Calculated properties

reaction HF* → F* + H* on Ru/Si-terminated CsCl-type RuSi(110) precovered with 14.4 F per nm², 0.97 nm² cell; rev-vdW-DF2 (remark: this method missed its lab check on clean surfaces' barriers; the surface itself rearranges; the layer rearranges into a lower form than its reference; an adsorbed state may be short-lived; the layer has a lower arrangement that the search missed; counts from the reactant's rearranged layer; the search may have missed a lower arrangement of the layer; may include a further rebuilding of the surface; the layer is metastable); ETS − EIS, with the adsorbed reactant as initial state 1.50 eV
non-crystalline In–Ga–Zn oxide with [In]:[Ga]:[Zn] = 1:3:6, Ga atom (bonded to 4 O; 2.83 Å from the defect) at an O vacancy (charge 0; the missing O was bonded to 1 Ga and 2 Zn; nearest metals Zn at 1.3 Å, Ga at 1.6 Å, Ga at 2.8 Å, Zn at 2.9 Å and Zn at 3.4 Å); HSE06 on r2SCAN geometries (remark: such values missed their lab check; a learned potential made the glass); ⁷¹Ga quadrupole coupling C_Q (eQV_zz/h) 11.6 MHz
the gas-phase protolysis SiF4 + CH3CH(CH3)OH → SiF3OCH(CH3)2 + HF; transition-state theory with Eckart tunneling on r2SCAN-D4//ωB97X-D3(BJ) (remark: the same calculation in ωB97M-V missed its lab check on rates); log10 of the high-pressure-limit rate constant (cm³ molecule⁻¹ s⁻¹) at 100 °C -23.0; log10 of the high-pressure-limit rate constant (cm³ molecule⁻¹ s⁻¹) at 200 °C -21.3; log10 of the high-pressure-limit rate constant (cm³ molecule⁻¹ s⁻¹) at 300 °C -20.1; log10 of the high-pressure-limit rate constant (cm³ molecule⁻¹ s⁻¹) at 400 °C -19.3
Ga_Zn-doped Zn2SnO4 (P4122) at 6.25% site fraction, 1.5×10²¹ Ga/cm³, periodic array of neutral dopants, site beside 6 O, at the undoped r2SCAN lattice, site symmetry 2; DFT (r2SCAN) (remark: not checked against measurements; another form is close in energy, and other methods may prefer it); mean Ga nearest-neighbour bond length 2.019 angstrom; shortest bond length around Ga 1.968 angstrom; longest Ga nearest-neighbor bond length 2.084 angstrom; displacement Δr of Ga relative to the host lattice site 0.04 angstrom; mean bond distance between the atom to be replaced and its first neighbours in the perfect host crystal 2.123 angstrom; mean stress-free linear lattice strain 0.177 %
monoclinic HfO2 [P21/c], Sc on Hf's site next to W on Hf's site, charge -1, spin 1, about C1 symmetry, nucleus: Hf with 7 O at 2.05 to 2.25 Å, 3.41 Å from the atom with the most spin; r2SCAN on HSE06 geometries; site spin magnetisation (Voronoi-cell integration) 0.006 electrons
indium zinc oxide (amorphous, 2 In per 1 Zn), O atom (bonded to 3 In at 2.05 to 2.21 Å), defect-free, quenched sample 3; LAK on r2SCAN geometries (remark: such values missed their lab check; a learned potential made the glass); ¹⁷O NMR quadrupolar coupling parameter C_Q 2.69 MHz
CF2 adsorbed on Ge(100)-(2×1), with one SH and one H on each dimer, and every SH on the same side of the row, coverage 0.78 per nm², reacted: CHF2 (with H from the surface, on Ge); r2SCAN+rVV10 (remark: not checked against measurements; other products may be lower); reactive chemisorption energy, gas-phase reference (negative = exothermic) -2.75 eV
monoclinic ZrO2, substitutional La impurity at the Zr site (La_Zr); r2SCAN with HSE06 band edges (remark: less sure for a partly filled d or f shell; the host's gap may be too narrow; this method missed its lab check); ε(1−/1+) − Ev 0.97 eV; Ec − ε(1−/1+) 4.24 eV
Ni3Si [Pm-3m], interstitial I (I_i) diffusion, at rest I takes a site of Si and pushes that atom out; r2SCAN+rVV10 on rescaled r2SCAN geometries (remark: not checked against measurements; the lowest interstitial has a host atom off its site, which may take a high barrier to reach; the whole cell distorts with the interstitial, so it may depend much on the cell's size; the small cell strains the interstitial, raising its energy; the small cell strains the saddle, raising its energy; a lower path may have been missed; reaching this path from the most stable site may cost more); migration energy for three-dimensional diffusion excluding zero-point energy 2.13 eV; ZPE-corrected 3D migration barrier (ZPE from r2SCAN) 2.12 eV
N_O point defect close to the interface of amorphous HfO2 on amorphous In3GaZn2O8, 0.5 Å into the amorphous HfO2 from interface 1, at a site bonded to 2 Hf + 1 In + 1 Zn, Fermi level at the VBM of amorphous In3GaZn2O8, against N2 molecules and O2 molecules; hybrid DFT (HSE06) (remark: one site in one model; includes a wider rearrangement of the stack; not converged with the cell's size; not checked against measurements); formation energy (q = +5) -2.07 eV; formation energy (q = +4) -0.93 eV; formation energy (q = +3) 1.24 eV
interstitial O near the interface of HfO2 on Ge(001), 1.1 Å into the Ge from interface 1, the upper (001) face of Ge against HfO2, bonded to 2 Ge at charge +2, bonded to 1 Ge + 1 Hf at charge -2; DFT (r2SCAN) (remark: one site in one model; one charge is only metastable; includes a wider rearrangement of the stack; not converged with the cell's size; the same calculation in HSE06 missed its lab check); defect level (+2/+1) above EV of germanium 0.56 eV; defect level (+1/0) above EV of germanium -0.30 eV
HfSiO4 [I41/amd], Ti–N complex (Ti_Hf–N_O), charge 0, spin 1/2, about Cs symmetry, nucleus: O with 1 Si at 1.63 Å and 2 Hf at 2.11 to 2.28 Å, 2.86 Å from the atom with the most spin, mean of 2 alike; DD-PBE0 on HSE06 geometries (remark: the sign means little, as η is near 1); electric quadrupole interaction constant eQV_zz/h of O-17 2.76 MHz
uncovered (0001) face of cobalt, surface Co atom (bonded to 9 Co, and to F of the adsorbate; level with the adsorbate-free surface's top heavy atom; one of 7 alike) beside the adsorbed product of the step WF6 → WF5* + F*, coverage 1.19 per nm²; PBEsol ΔSCF on r2SCAN+rVV10 geometries (remark: its lab check passed, but had no case like this; its calibration, in a metal, may not carry over; the product may have lower forms; about the mean of a spin-split line); Co 2p3/2 core-level binding energy relative to EF (calibrated against one experimental peak) 778.15 eV
Mg solute at the Rh(111)∥bcc-Ta(110) CSL interface, substituting on the most open Rh site, one solute atom per 0.75 nm², matched at 6:5 surface cells, rotated by 19.5°, Ta strained by -0.4% and -2.4%; DFT (r2SCAN) (remark: not checked against measurements; an idealized interface, with no sites tried inside the Ta); E_seg relative to a substitutional site in bulk Rh (negative if bound) 0.85 eV
clean (100) surface of TiN, one impact of a neutral 35 eV Ar atom, incident along the normal, on a line that passes 1.08 Å from N at the top and 1.12 Å from Ti 0.2 Å below the top, slab at 0 K, at the moment of the greatest force on the projectile; r2SCAN molecular dynamics (remark: one trajectory, not a mean); net force on the projectile 39.0 eV/Å; d(projectile–nearest Ti) 1.60 angstrom; depth of the incident particle beneath the highest host atom (negative when above) -0.83 angstrom; kinetic energy E_kin of the bombarding particle 11.77 eV
GaAs, substitutional W impurity at the Ga site (W_Ga), charge +1, spin 1, about Td symmetry, nucleus: Ga with 4 As at 2.45 to 2.49 Å, 4.04 Å from the atom with the most spin, mean of 12 alike; hybrid DFT (HSE06) (remark: the isotropic part lacks core polarization); ⁶⁹Ga A-tensor eigenvalue of least magnitude 49.7 MHz; middle principal value of A(⁶⁹Ga) by magnitude 49.7 MHz; gallium-69 hyperfine parameter along the principal axis of strongest coupling 58.7 MHz